Computed values

optB88-vdW//rev-vdW-DF2 run on Ir(CH2CHCH2) adsorbed on N-precovered Ir(111) with 5.8 N atoms per nm², surface cell area 1.03 nm² (remark: the same calculation in rev-vdW-DF2 missed its lab check on clean surfaces) finished: E_f [reference phases: Ir(s), CH4(g), H2(g)] = 3.15 eV, E_ads − E_ads(clean surface), positive if weaker = 0.35 eV
rev-vdW-DF2 run on bare ZrN(100), ordered monolayer of the carboxylic acid C9H18O2 (R-COOH → RCOO* + ½ H2, R = octyl), 3.82 molecules per nm², 2 per cell finished: tail gauche bond count = 0 per cell, mean molecule–substrate bond count = 2 per molecule, average adsorbate–substrate bond length d(O–Zr) = 2.21 Å
G0W0@ωB97X-D3(BJ)//ωB97X-D3(BJ) run on gaseous ZrCpBr3, name: tribromo(cyclopentadienyl)zirconium (remark: not checked against measurements) finished: vertical ionization energy from occupied level 1 (counted from the HOMO, degenerate levels as one) = 9.6 eV, vertical ionization energy from occupied level 2 (counted from the HOMO, degenerate levels as one) = 10.2 eV, vertical ionization energy from occupied level 3 (counted from the HOMO, degenerate levels as one) = 10.9 eV, vertical ionization energy from occupied level 4 (counted from the HOMO, degenerate levels as one) = 11.1 eV, vertical ionization energy from occupied level 5 (counted from the HOMO, degenerate levels as one) = 11.3 eV, vertical ionization energy from occupied level 6 (counted from the HOMO, degenerate levels as one) = 11.6 eV
HSE06 on r²SCAN geometries run on GaAs (F-43m, #216), N replacing As at a full screw dislocation, Burgers vector 1/2⟨110⟩, line along ⟨110⟩, core structure: glide set, reconstructed with a double period, one defect per 16.0 Å of line (remark: the same calculation in r2SCAN missed its lab check in Si) finished: segregation energy to the dislocation with EF at VBM + 0.17 eV, sign chosen so that positive means attraction = 0.80 eV, segregation energy to the dislocation with EF at VBM + 1.16 eV, sign chosen so that positive means attraction = 1.33 eV
HSE06 ΔSCF on r²SCAN+rVV10 geometries run on hydroxyl-covered β-Ga2O3(010) slab with 5.8 terminal and 5.8 bridging OH per nm² of surface, Cl atom (in AlCl2; bonded to Al) of the adsorbed product of the step O-H* + AlCl3 → O-AlCl2* + HCl, adsorption density 0.73 nm⁻² (remark: not checked against measurements; the product may have lower forms) finished: Cl 2p3/2 XPS chemical shift referenced to the Cl atom bonded to Al in the free AlCl3 molecule = -3.08 eV
PBEsol on r²SCAN geometries run on Ti3AlC–monoclinic HfO2–Ti3AlC junction with all three layers (001)-oriented, N on C's site (2.1 Å into the electrode from the electrode's outer plane; nearest its centre are N at 0.0 Å, Ti at 2.0 Å and Ti at 2.0 Å) in a stack (remark: atoms' shifts narrowly missed their lab check; one small model of the interface; the stack's own moments are left out) finished: initial-state shift in the 1s binding energy of one carbon atom caused by the defect centered 4.0 Å away = 0.01 eV, initial-state shift in the 1s binding energy of one carbon atom caused by the defect centered 4.1 Å away = 0.02 eV
LAK ΔSCF on r²SCAN geometries run on amorphous 1:4:1 indium-gallium-zinc oxide, O atom (neighbours Ga at 1.88 Å (which has 4 O), Ga at 1.96 Å (5 O), Ga at 2.02 Å (5 O); 2.61 Å from the defect) at an O vacancy (charge +2; the missing O was bonded to 1 In and 2 Ga; nearest metals In at 1.8 Å, Ga at 2.2 Å, Ga at 2.5 Å, In at 3.2 Å and Ga at 3.5 Å) (remark: not checked against measurements; a learned potential made the glass; includes a lasting rearrangement of the glass; without the cell's charged background, about 0.2 eV higher per unit of positive charge) finished: EB(O 1s) − ⟨EB(O 1s, defect-free film)⟩ = 0.08 eV
DD-r²SCAN run on tetragonal SrTiO3 (I4/mcm, #140), Zn_Ti center, net magnetization 0 μB (q = 0), 1 μB (q = -1) (remark: one charge is never the lowest (negative U); one vibration describes it poorly; depends on the cell's size; may include a distortion of the host itself; from an extrapolated curve; such values missed their lab check) finished: S (q = 0, from the q = -1 geometry) = 48, S (q = -1, from the q = 0 geometry) = 140
DD-PBE0 on HSE06 geometries run on MgO (Fm-3m), Hg on Mg's site, charge +1, spin 1/2, about D4h symmetry, nucleus: Mg with 6 O at 1.99 to 2.12 Å, 4.28 Å from the atom with the most spin, mean of 2 alike finished: ²⁵Mg nuclear quadrupole coupling constant = -6.67 MHz, Voronoi atomic spin population ρ = -0.001 electrons
HISS run on interstitial H atom in the vicinity of the a-La2O3/a-HfO2 interface, 5.2 Å from interface 1 in a-HfO2, bonded to 1 O for q = +1 and to 3 Hf for q = -1, EF at the VBM of a-La2O3, relative to H2 molecules (remark: one site in one model; the H stays a proton, with its electrons on the stack's own atoms; not checked against measurements) finished: defect formation energy in charge state 0 = 2.68 eV
HSE06 ΔSCF on r²SCAN+rVV10 geometries run on clean monoclinic ZrO2(-111) slab, surface Zr atom (bonded to 6 O, and to Cl of the adsorbate; 1.3 Å below the adsorbate-free surface's top heavy atom; one of 3 alike) beside reacted SiMe2Cl2 (split into C2H6ClSi (on O and Zr) and Cl (on Zr)), adsorption density 0.75 nm⁻² (remark: its lab check passed, but had no case like this; its calibration, in a metal, may not carry over; other products may be lower; less sure for a transition metal in a compound) finished: EB(Zr 3d5/2) (adsorbate-free surface E_vac = 0, calibrated to one experimental line) = 186.85 eV
DLPNO-CCSD(T)/CBS//B3LYP-D4 plus ωB97M-V/SMD solvation run on the aqueous cleavage of the Si-Si bond of Si(SiH3)F2-SiH3 (a cluster model of silicon) by OH⁻, 1 further explicit water, etchant at 1 mol/L, associative path (remark: this method missed its lab check; the change with temperature is unreliable; with so few waters the barrier may be far off) finished: log10(k_Eyring/s⁻¹) per bond at 80 °C with 1 mol/L etchant = 7.3